With HISS, we obtain for interstitial H near SiO2 on Si-strained Si0.75Ge0.25(110) (Si0.75Ge0.25, 0.1 Å from interface 2, bonding to Si: 2 at charge +1, 1 at charge -1) (remark: one site in one model; its depth differs with its charge; the same calculation in HSE06 missed its lab check) a thermodynamic charge transition level ε(+1/-1) referenced to the Si0.75Ge0.25 valence band maximum of 0.68 eV.
Calculations on a Mo substitutional on Zr (MoZr) in ferroelectric orthorhombic ZrO2 with r²SCAN with HSE06 band edges yield a zero-phonon line energy E_ZPL for capture of an electron by the defect with charge +1 of 2.76 eV, a Franck-Condon shift dFC for capture of an electron by a center of charge +1 of 0.87 eV, an average phonon energy for electron capture in charge state +1 of 76 meV, a Huang–Rhys factor (lower bound) for electron capture in the +1 charge state of 11.5, a classical CC-diagram barrier to nonradiative electron trapping by a defect of charge +1 of 1.02 eV and a 300 K emission peak width (FWHM) for capture of a CBM electron by the +1 charge state of 0.64 eV.
Calculations on interstitial H next to interstitial O in monoclinic HfO2 in P21/c (charge +1, at a 3-fold site of O, C1 symmetry, atom: the defect's O, with 1 O and 3 Hf as neighbours) with DFT-r2SCAN yield a highest single-atom vibrational wavenumber with all other atoms frozen of 665 cm⁻¹, a second-highest vibrational wavenumber from the single-atom partial Hessian (all other atoms frozen) of 444 cm⁻¹ and a lowest principal Einstein frequency of the atom with the rest of the lattice held fixed of 246 cm⁻¹.
With RPBE, we obtain for Mo in No. 229 (pure shear stress on the (112) plane in the [-1-11] direction) a shear force per unit deformed area at 19.2% shear strain of 14.7 GPa and a shear force per unit deformed area at 21% shear strain of 14.1 GPa.
Calculations on CH2CCHCHCHCHCC* → CH2CCHCH* + CHCHCC* on Si-terminated PtSi(011) (b < a < c) with rev-vdW-DF2 (remark: a much lower path may exist) yield a C···C distance in the TS, breaking bond of 2.08 Å, a ν_imag of the transition state (magnitude, slab frozen) of 421 cm⁻¹, a net adsorbate charge at the transition state from Bader analysis of -2.73 e and a zero-point energy correction to the forward activation energy of -0.08 eV.
With DD-r²SCAN, we obtain for the H–Ga complex (H_i–Ga_Si) in zinc-blende SiGe (chemically ordered alloy, most stable configuration at every charge state) (remark: not checked against measurements) a relaxation volume ΔV_rel of the 0 charge state of 12.4 Å3, a min. slope of formation energy vs. (001) biaxial tensile strain across orientational variants of the defect, charge 0 of -88 meV/%, a max. slope of formation energy vs. (001) biaxial tensile strain across orientational variants of the defect, charge 0 of -86 meV/%, a strain derivative of the defect formation energy for uniaxial stress along [110] (tensile strain positive), charge state 0, minimum over defect orientations of -53 meV/% and a dE_f/dε for uniaxial stress ∥ [110] (ε > 0 in tension, q = 0, max. over orientations) of -32 meV/%.
Calculations on a Cu substitutional on Ru (CuRu) in RuSi (ruthenium silicide) in No. 221 with LAK + defect scattering theory (remark: not checked against measurements) yield a dilute-limit defect resistivity per at.% of 2.27 μΩ cm per at.%.
Calculations on gaseous Sn(acac)⁻ (triplet, anion of: (acetylacetonato)tin) with B2GP-PLYP-D3(BJ)//ωB97X-D3(BJ) (remark: the singlet is spin-contaminated, so the true gap is probably about twice this; a ground state's spin is unsure) yield a triplet-to-singlet electronic energy change of 0.03 eV.
With r²SCAN + transition-state theory with r²SCAN vibrations, we obtain for Ni2Al3 intermetallic in No. 164 (Ni excess of 0.2 at.%) (remark: this method missed its lab check on diffusion in compounds; leaves out a mechanism that could be faster; a lower path may exist) an activation energy for net-transport (non-tracer) diffusion of Ni in the basal plane at 300 °C of 2.68 eV, a common logarithm of the basal-plane net-transport diffusivity (not the tracer value) of nickel in cm²/s at 100 °C of -39.0, a common logarithm of the basal-plane net-transport diffusivity (not the tracer value) of nickel in cm²/s at 300 °C of -26.4, a common logarithm of the basal-plane net-transport diffusivity (not the tracer value) of nickel in cm²/s at 400 °C of -22.9, a basal-plane Arrhenius prefactor of the net-transport diffusivity of Ni, not tracer of 0.001 cm²/s and an activation volume for net-transport (non-tracer) diffusion of Ni in the basal plane of 0.34 atomic volumes.
Calculations on a CuInP2S6-type monolayer of CuInP2Se6 in its polar form (the polar form is taken with its dipole pointing up, in an applied vertical field D/ε0, positive upward, atoms held fixed, steps are vacuum above minus below, without the applied field's own drop) with r²SCAN+rVV10 (remark: not checked against measurements) yield a step in electrostatic potential at an applied E-field of 2 V nm⁻¹ of 1472.0 mV.
With DD-PBE0 on r²SCAN+rVV10 cells, we obtain for organosilicate glass (SiCOH) with one methyl group to each Si (remark: the glass is a bond-switching model) a calculated bandgap including band-tail states of 9.55 eV.
With CCSD(T)//ωB97X-D3(BJ), we obtain for the gas-phase dissociation GaH2(OMe) → GaH(OMe) + H (remark: not checked against measurements) a D_0 of 3.40 eV.
With r²SCAN+rVV10, we obtain for the reaction [C4H10N]H* + RuO4 → [C4H10N]ORuO2(OH)* at a full inhibitor layer of butylamine (bound by BuNH2 → C4H11N*; 1.7 per nm²), less one molecule per cell, on amorphous Si3N4 with surface densities of 4.3 NH2 and 4.3 NH per nm² (supercell area of 1.16 nm²) (remark: not checked against measurements; a higher saddle may lie on the way; a lower path may exist; an unconfirmed saddle; its edge-sharing tetrahedra may be unusually reactive; one patch of a glass that a learned potential made; the adsorbed precursor is ionized, so this holds only at about one per cell; the slab has a lower form) a barrier height measured from the adsorbed state of 1.00 eV.
With DFT-r2SCAN, we obtain for a Ga atom (bonded to 4 O at 1.80 to 1.92 Å) in amorphous multicomponent oxide with In, Ga and Zn cations in a mole ratio of 1:1:2 (quenched, defect-free, sample ID 1) (remark: such values missed their lab check; a learned potential made the glass) a ⁷¹Ga quadrupole coupling C_Q (eQV_zz/h) of 18.0 MHz and a quadrupole asymmetry parameter η of 0.49.
Calculations on atomic Cl adsorbed on Ru(0001) precovered with 15.7 Si per nm² (1.02 nm² cell) with r²SCAN+rVV10//rev-vdW-DF2 (remark: the same calculation in rev-vdW-DF2 missed its lab check on clean surfaces; the layer is metastable) yield an adsorbate binding energy (negative = attractive) of -3.25 eV and a change in adsorption energy relative to the clean surface (positive = weaker binding) of 0.95 eV.
Calculations on a pseudomorphic Zr overlayer on Ti(0001) with r²SCAN+rVV10 (remark: this method missed its lab check on wetting; the slab's magnetism may be an artefact) yield an incremental formation energy per atom of layer 1 vs. unstrained bulk metal (negative values indicate wetting) of 0.17 eV, an incremental formation energy per atom of layer 2 vs. unstrained bulk metal of 0.19 eV, an incremental formation energy per atom of layer 3 vs. unstrained bulk metal of 0.17 eV, an excess surface energy of the monolayer-covered substrate over the bare substrate, bulk-metal reference of 0.37 J m⁻², a binding energy per atom of the first monolayer relative to free atoms (positive = bound) of 5.79 eV and an energy change per atom on swapping the first monolayer with the substrate's outermost layer of 0.21 eV.
With DD-PBE0 on HSE06 geometries, we obtain for a Co substitutional on In (CoIn) in cubic In2O3 (charge 0, spin 2, on the In site with 6 O at a mean 2.18 Å, about S6 symmetry, nucleus: In with 6 O at 2.13 to 2.24 Å, 3.81 Å from the atom with the most spin, mean of 6 alike) (remark: the isotropic part lacks core polarization) an A_iso(¹¹⁵In) of -1.61 MHz and a ¹¹⁵In dipolar hyperfine coupling T (A∥ = A_iso + 2T) of 0.69 MHz.
With rev-vdW-DF2, we obtain for the band of the symmetric Si-H stretch of SiH3 bonded to Ge (one mode per cell) at the reacting site after the step SiH3CH3(g) → SiH3* + CH3* (at the two atoms of one dimer (bare Ge and bare Ge)) on otherwise H-passivated Si(001)-(2×1) surface (simulation cell of 2.4 nm²) (remark: the product may have lower forms) a wave number (harmonic) of 2127 cm⁻¹.
Calculations on O-vacancy defect in a-In-Ga-Zn-O of metal composition In:Ga:Zn = 2:1:3 (atomic) (162-atom cell, configuration 7) with HSE06 (relaxed in HSE06) (remark: a learned potential made the glass; not checked against measurements; the RPA puts such levels lower in energy) yield a depth of the thermodynamic transition level ε(+2/0) below the CBM, using the most stable site for each charge of -0.17 eV.
Calculations on the reaction Zn(OCH3)* + F* + Si(CH3)3(OCH3)(g) → Zn(OCH3)2* + SiF(CH3)3(g) at a top Zn atom (originally bonded to 5 F) on ZnF2(110) facet (cell area 1.65 nm²) with HSE06-D3(BJ)//r²SCAN+rVV10 (remark: not checked against measurements) yield a reaction energy of the ligand's uptake of -0.33 eV.
Calculations on the etch step *AlBr + *Br → AlBr2(g) (the Al is an adatom, and takes Br from the terrace) on NiAl(110) at a terrace Br density of 1.1 per nm² (cell area 0.92 nm²) with rev-vdW-DF2//r²SCAN+rVV10 (remark: not checked against measurements) yield a reaction energy to the adsorbed products, before desorption of -0.22 eV.
Calculations on O vacancy near the amorphous SiO2/amorphous InGaZnO4 interface (d = 1.2 Å from interface 2 into a-InGaZnO4, local coordination 3 × In) with DFT-HSE06 (remark: one site in one model; one charge is only metastable; the glass itself may hold the carrier; an unsure charge correction; this method missed its lab check; includes rebonding) yield a vertical defect level above the valence band edge of amorphous InGaZnO4, charge state -1 to 0 of 1.58 eV, a Franck-Condon shift in the final state of the -1 → 0 charge transition of 1.94 eV and a mass-weighted distortion ΔQ (0/-1) of 30.0 amu^½ Å.
Calculations on a surface Zn atom (bonded to 3 O, and to F of the adsorbate; 1.2 Å below the adsorbate-free surface's top heavy atom) beside reacted MoF6 (turned into F6MoO (with O from the slab, on In and Zn)) on OH-terminated amorphous InGaZnO4 (6.9 OH nm⁻²) (0.86 nm⁻² coverage) with PBEsol ΔSCF on r²SCAN+rVV10 geometries (remark: its lab check passed, but had no case like this; one small patch, and a learned potential made the glass; the surface is metastable, as it has a lower form; other products may be lower) yield a Zn 2p3/2 CLS relative to the substrate component of 1.04 eV.
Calculations on the reaction Si-C + NH3 → Si-NH2 + H-C of one molecule with one Si-C bond in a-SiOCN (11 at.% H, Si40O40N18C10H14 supercell) (minimum encountered when sampling such bonds) with PBE0-D3(BJ) on r²SCAN+rVV10 geometries (remark: the same calculation in r2SCAN+rVV10 missed its lab check on reaction energies; the glass is a bond-switching model) yield a ΔEr with respect to the isolated gas molecule and the empty glass host (exothermic if < 0) of -2.72 eV.
With r²SCAN on r²SCAN+rVV10 geometries, we obtain for a Hf atom (in AlCl3HHfO2; bonded to O and 3 Cl, and to O of the surface) of the adsorbed product of the step Al-O-H* + HfCl4 → Al-O-HfCl3* + HCl (earlier: AlMe3 monomer binds at O-H and loses Me as CH4, then H2O replaces the grafted group's Me with OH, releasing CH4 (twice)) on SiO2(101) (α-cristobalite, single SiOH: 4.9 nm⁻²) (0.61 nm⁻² coverage) (remark: the product may have lower forms) a Bader effective charge of hafnium in the ground state of 2.45 e, a final-state partial charge on Hf from Bader analysis, including the charge of the core hole of 2.52 e and a Bader electrons gained by the adsorbate upon core-hole creation (overestimates the charge transfer) of 0.15.
Calculations on IrGe4 in P3121 (r2SCAN structure) with DFT-HSE06 yield a Sharvin conductance per unit area through the (0001) plane of 0.242 ×10¹⁵ S/m², a Sharvin conductance per unit area through the (10-10) plane of 0.0830 ×10¹⁵ S/m², a Sharvin conductance per unit area through the (11-20) plane of 0.0815 ×10¹⁵ S/m² and a Sharvin conductance per unit area through the (10-11) plane of 0.154 ×10¹⁵ S/m².
Calculations on an Al substitutional on C (AlC) in 4H-SiC (4H structure, h site of the C sublattice, defect charge -1, scattering by free carriers omitted, mean over directions) with PBEsol (partly with r²SCAN force constants) + T-matrix and Boltzmann transport (remark: the same calculation in r2SCAN missed its lab check on dopants that give free carriers; the defect's scattering is probably a little low; from a small supercell, whose images affect the defect strongly) yield a defect concentration for a 10% reduction in lattice thermal conductivity at room temperature of 2.9e+18 cm^-3 and a defect concentration for a 50% reduction in lattice thermal conductivity at room temperature of 6.3e+19 cm^-3.
Calculations on an O atom (bonded to 1 In and 3 Zn; 3.45 Å from the defect) at an O vacancy holding one H (charge -1; as H on metal; the missing O was bonded to 1 In and 3 Zn; nearest metals Zn at 1.5 Å, Zn at 1.7 Å, Zn at 1.8 Å, Zn at 2.6 Å and Zn at 2.9 Å) in a-In-Zn-O (cation ratio In:Zn = 1:3) with LAK on r²SCAN geometries (remark: such values missed their lab check; a learned potential made the glass; metals trap two of the electrons, and in HSE06 such forms are almost never as stable as charge +1) yield a NQCC C_Q for ¹⁷O of -3.36 MHz.
Calculations on Al(CH3)Cl2 adsorbed on RhAl(110) exposing both Al and Rh atoms with rev-vdW-DF2 (remark: some starts fell apart, so it may be short-lived) yield a vibrational zero-point energy change accompanying adsorption of 0 eV, a sum of net atomic Bader charges over the adsorbate of -0.05 e, a work function change upon adsorption at one adsorbate per 1.01 nm² of 0.02 eV and a largest harmonic frequency of the adsorbed species of 3020 cm⁻¹.
With ωB97X-D3(BJ), we obtain for gaseous TeO2(OH)⁺ (singlet, rearranged, cation of: hydroxodioxotellurium) a Hirshfeld charge q(Te) of 1.12 e.
Calculations on CCCC(C)O adsorbed on Al-terminated θ-CuAl2(001) with optB88-vdW//rev-vdW-DF2 (remark: the same calculation in rev-vdW-DF2 missed its lab check; the surface itself rearranges) yield an E_f [CH4(g)/H2O(g)/H2(g) reference] of 7.60 eV.
With a collision-limit estimate on ωB97M(2)//PBE0-D3(BJ), we obtain for the gas-phase reaction Al(OH)2 → Al(OH) + OH (remark: not checked against measurements) a log10 of the upper limit to the high-pressure-limit rate constant (s⁻¹) at 200 °C of -18.6, a log10 of the upper limit to the high-pressure-limit rate constant (s⁻¹) at 300 °C of -12.4 and a log10 of the upper limit to the high-pressure-limit rate constant (s⁻¹) at 400 °C of -8.1.